First-principles data

We ran r2SCAN+rVV10 on the band of the bend of OH bonded to Hf and Si (mixed with the Si-O stretch of O bonded to Hf and Si; 2 modes per cell) at the reacting site after the step O-HfCl3* + MeNH2 → O-HfCl2(NHMe)* + HCl (earlier: HfCl4 binds at O-H and loses Cl as HCl) on α-cristobalite SiO2(101) surface with 4.9 single silanol groups per nm² (1.6 nm² cell) (remark: the product may have lower forms) and found that its contrib. of named motion to band is 38 %.
We ran r2SCAN+rVV10 on the band of the rock of CH2 bonded to C and N (mixed with the rock of CH3 bonded to C; one mode per cell) at the reacting site after the step N-H* + Hf(NEtMe)4 → N-Hf(NEtMe)3* + HNEtMe on (2×1)-reconstructed Si(100) surface with each dimer capped by one NH2 and one H and all NH2 on the same side of the row (1.2 nm² cell) (remark: the product may have lower forms) and found that its contrib. of named motion to band is 46 %.
When the band of the up-and-down vibration of H bonded to three Mo (mixed with the in-plane vibration of H bonded to three Mo; one mode per cell) at the reacting site after the step N2H4 → NHNH2* + H* (N2H4 dissociates at a bond to H) on θ_O = 0.5 ML on Mo(110), threefold hollow sites, (2×1) (1.1 nm² cell) is calculated with r2SCAN+rVV10 (remark: the product may have lower forms), the contrib. of named motion to band is 55 %.
We ran r2SCAN+rVV10 on the band of the in-plane vibration of H bonded to three Ir (mixed with the wag of SiH2 bonded to three Ir; the higher in wavenumber of 2 such; one mode per cell) at the reacting site before the step SiH3* → SiH2* + H* (earlier: SiH4 dissociates at its bond to H) on Ir(111) with no preadsorbed species (1.0 nm² cell) (remark: one H had left the Si atom beforehand, which the equation doesn't show) and found that its contrib. of named motion to band is 66 %.
When the band of the skeletal bend at CH bonded to two C and Ru (mixed with the antisymmetric Ru-C stretch of CH bonded to two C and Ru; 2 modes per cell) at the reacting site after the step O-H* + RuCp2 → O-Ru(C5H5)* + CpH on (-111) facet of monoclinic HfO2 hydroxylated to 2.3 terminal and 2.3 bridging OH sites per nm² (1.3 nm² cell) is calculated with r2SCAN+rVV10 (remark: the product may have lower forms), the contrib. of named motion to band is 56 %.
When the band of the skeletal bend at N bonded to two C and two Cu (mixed with the antisymmetric Cu-N stretch of N bonded to two C and two Cu; the lower in wavenumber of 2 such; one mode per cell) at the reacting site after the step SiMe3(NMe2) → SiMe3* + NMe2* on Cu(111) with no preadsorbed species (0.9 nm² cell) is calculated with r2SCAN+rVV10 (remark: the product may have lower forms), the contrib. of named motion to band is 39 %.
When the band of the bend of OH bonded to Ga and In (mixed with the bend of OH bonded to two Zn; the 3rd highest in wavenumber of 3 such; one mode per cell) at the reacting site before the step O-H* + O-AlMe2* → (O)2AlMe* + CH4 (earlier: AlMe3 monomer binds at O-H and loses Me as CH4) on OH-terminated amorphous InGaZnO4 (6.9 OH nm⁻²) (1.2 nm² cell) is calculated with r2SCAN+rVV10 (remark: one small patch, and a learned potential made the glass; noisy force constants), the contrib. of named motion to band is 49 %.
When the band of the rock of CH3 bonded to Si (mixed with the antisymmetric Si-C stretch of CH3 bonded to Si; the lower in wavenumber of 2 such; 2 modes per cell) at the reacting site after the step O-H* + SiMe3(NMe2) → O-SiMe3* + HNMe2 on (-111) facet of monoclinic ZrO2 hydroxylated to 4.5 bridging OH sites per nm² (1.3 nm² cell) is calculated with r2SCAN+rVV10 (remark: the product may have lower forms), the contrib. of named motion to band is 61 %.
When the band of the scissor of NH2 bonded to Si (mixed with the scissor of NH2 bonded to Hf; scissor of NH2 bonded to Hf and Si; 4 modes per cell) at the reacting site after the step N-HfCl(NH2)2* + NH3 → N-Hf(NH2)3* + HCl (earlier: HfCl4 binds at N-H and loses Cl as HCl, then NH3 replaces the grafted group's Cl with NH2, releasing HCl (twice)) on β-phase Si3N4 (0001) surface with areal densities of 6.0 NH2/nm² and 6.0 NH/nm² (1.5 nm² cell) is calculated with r2SCAN+rVV10 (remark: the product may have lower forms), the contrib. of named motion to band is 61 %.
We ran r2SCAN+rVV10 on the band of the bend of SH bonded to Si and Zn (mixed with the rock of CH3 bonded to Si; the higher in wavenumber of 2 such; one mode per cell) at the reacting site after the step S-H* + SiMe3(NMe2) → S-SiMe3* + HNMe2 on H2S-covered zinc-blende ZnS(110) (one molecule per topmost Zn, degree of dissociation into SH and H equal to 1/3) (1.2 nm² cell) (remark: the product may have lower forms) and found that its contrib. of named motion to band is 64 %.